DFT results

[harmonic transition-state theory on rev-vdW-DF2] CH3CH2I* → CH2CH2I* + H* on acac-precovered Ru(0001) (2.5 acac/nm²), 1.59 nm² cell, acac: acetylacetonate (remark: this method missed its lab check on clean surfaces' barriers; the barrier may be too high, as the path starts above the reactants' lowest state): log10 of the forward rate constant in s⁻¹ at 200 °C = -10.2, log10 of the forward rate constant in s⁻¹ at 300 °C = -6.4, log10 of the forward rate constant in s⁻¹ at 400 °C = -3.6, decadic logarithm of the reactive sticking coefficient at 300 °C in the absence of blocking by the layer = -9.1